Calculated properties

1. rutile SnO2 (P42/mnm), N on O's site next to Zn on Sn's site: HSE06 hybrid DFT (remark: N_O–Zn_Sn(+5) may not be converged; N_O(+4) may not be converged; the host may rearrange around N_O(+4)) complex binding energy for (N(O)–Zn(Sn))^{+5} from N(O)^{+4} + Zn(Sn)^{+1} (positive if bound) 4.93 eV
2. w-aluminum nitride, carbon incorporated on the nitrogen sublattice adjacent to scandium incorporated on the aluminum sublattice: HSE06 hybrid DFT (remark: C_N–Sc_Al(+4) may not be converged; C_N(+4) may not be converged) complex binding energy for (C(N)–Sc(Al))^{+4} from C(N)^{+4} + Sc(Al)^{0} (positive if bound) 0.68 eV
3. β-Si3N4 (P63/m), B on Si's site next to B on Si's site: PBE0 (remark: the host may rearrange around B_Si–B_Si(0)) complex binding energy for (B(Si)–B(Si))^{0} from B(Si)^{0} + B(Si)^{0} (positive if bound) 1.17 eV
4. ZB indium phosphide, magnesium incorporated on the indium sublattice adjacent to a phosphorus-site vacancy: r2SCAN meta-GGA complex binding energy for (Mg(In)–V(P))^{+2} from Mg(In)^{-1} + V(P)^{+3} (positive if bound) 0.98 eV, complex binding energy for (Mg(In)–V(P))^{0} from Mg(In)^{-1} + V(P)^{+1} (positive if bound) 0.55 eV
5. wurtzite GaN (P63mc), In on Ga's site next to Mn on Ga's site: r2SCAN meta-GGA complex binding energy for (In(Ga)–Mn(Ga))^{+2} from In(Ga)^{0} + Mn(Ga)^{+2} (positive if bound) 0.12 eV, complex binding energy for (In(Ga)–Mn(Ga))^{+1} from In(Ga)^{0} + Mn(Ga)^{+1} (positive if bound) 0.12 eV, complex binding energy for (In(Ga)–Mn(Ga))^{0} from In(Ga)^{0} + Mn(Ga)^{0} (positive if bound) 0.13 eV, complex binding energy for (In(Ga)–Mn(Ga))^{-1} from In(Ga)^{0} + Mn(Ga)^{-1} (positive if bound) -0.02 eV
6. wurtzite zinc oxide (P63mc, hexagonal), tin incorporated on the zinc sublattice adjacent to the hydrogen interstitial: HSE06 hybrid DFT complex binding energy for Fermi energy at the conduction band edge (positive if bound) 0.91 eV, complex binding energy for neutral defects (positive if bound) 0.91 eV
7. gallium antimonide-I, gallium-on-antimony antisite defect adjacent to an antimony-site vacancy: HSE06 hybrid DFT (remark: Ga_Sb–v_Sb(0) may not be converged; Ga_Sb–v_Sb can rearrange into a lower defect; Ga_Sb(-1) may not be converged; v_Sb can rearrange into a lower defect) complex binding energy for (Ga(Sb)–V(Sb))^{0} from Ga(Sb)^{-1} + V(Sb)^{+1} (positive if bound) 0.51 eV
8. zinc-blende AlAs (F-43m), O on As's site next to O on As's site: HSE06 hybrid DFT complex binding energy for (O(As)–O(As))^{+2} from O(As)^{+1} + O(As)^{+1} (positive if bound) 0.06 eV
9. rhombohedral lanthanum aluminate, fluorine incorporated on the oxygen sublattice adjacent to magnesium incorporated on the aluminum sublattice: HSE06 hybrid DFT complex binding energy for (F(O)–Mg(Al))^{+2} from F(O)^{+1} + Mg(Al)^{+1} (positive if bound) 0.21 eV, complex binding energy for (F(O)–Mg(Al))^{+1} from F(O)^{+1} + Mg(Al)^{0} (positive if bound) 0.33 eV, complex binding energy for (F(O)–Mg(Al))^{0} from F(O)^{+1} + Mg(Al)^{-1} (positive if bound) 0.41 eV
10. cubic scandium oxide (Ia-3, cubic), fluorine incorporated on the oxygen sublattice adjacent to silicon incorporated on the scandium sublattice: PBE0 complex binding energy for (F(O)–Si(Sc))^{+2} from F(O)^{+1} + Si(Sc)^{+1} (positive if bound) 0.20 eV, complex binding energy for (F(O)–Si(Sc))^{0} from F(O)^{+1} + Si(Sc)^{-1} (positive if bound) 0.98 eV, complex binding energy for (F(O)–Si(Sc))^{-2} from F(O)^{-1} + Si(Sc)^{-1} (positive if bound) 1.07 eV
11. β-gallium oxide (C2/m, monoclinic), lithium incorporated on the gallium sublattice adjacent to sulfur incorporated on the oxygen sublattice: r2SCAN meta-GGA complex binding energy for (Li(Ga)–S(O))^{+2} from Li(Ga)^{0} + S(O)^{+2} (positive if bound) 3.82 eV, complex binding energy for (Li(Ga)–S(O))^{0} from Li(Ga)^{-2} + S(O)^{+2} (positive if bound) 2.31 eV, complex binding energy for (Li(Ga)–S(O))^{-2} from Li(Ga)^{-2} + S(O)^{0} (positive if bound) 0.32 eV
12. alpha-quartz silica, gallium incorporated on the silicon sublattice adjacent to gallium incorporated on the silicon sublattice: HSE06 hybrid DFT (remark: the host may rearrange around Ga_Si–Ga_Si(+1)) complex binding energy for Fermi energy at the valence band edge (positive if bound) 0.81 eV
13. zinc-blende Si0.5Ge0.5 (F-43m, cubic), arsenic incorporated on the silicon sublattice adjacent to the oxygen interstitial, long-range-ordered alloy: HSE06 hybrid DFT (remark: As_Si–O_i(+1) can rearrange into a lower defect) complex binding energy for Fermi energy at the valence band edge (positive if bound) 0.09 eV, complex binding energy for Fermi energy at mid-gap (positive if bound) 0.09 eV, complex binding energy for Fermi energy at the conduction band edge (positive if bound) 0.09 eV, complex binding energy for neutral defects (positive if bound) 0.09 eV
14. anatase TiO2 (I41/amd), Nb on Ti's site next to interstitial H: HSE06 hybrid DFT complex binding energy for (Nb(Ti)–H(i))^{+2} from Nb(Ti)^{+1} + H(i)^{+1} (positive if bound) -0.15 eV
15. monoclinic zirconia, hafnium incorporated on the zirconium sublattice adjacent to yttrium incorporated on the zirconium sublattice: HSE06 hybrid DFT complex binding energy for (Hf(Zr)–Y(Zr))^{0} from Hf(Zr)^{0} + Y(Zr)^{0} (positive if bound) 0.01 eV, complex binding energy for (Hf(Zr)–Y(Zr))^{-1} from Hf(Zr)^{0} + Y(Zr)^{-1} (positive if bound) 0.01 eV
16. diamond cubic silicon (Fd-3m, cubic), substitutional carbon dopant adjacent to the copper interstitial: HSE06 hybrid DFT complex binding energy for Fermi energy at the valence band edge (positive if bound) -0.07 eV, complex binding energy for Fermi energy at mid-gap (positive if bound) -0.07 eV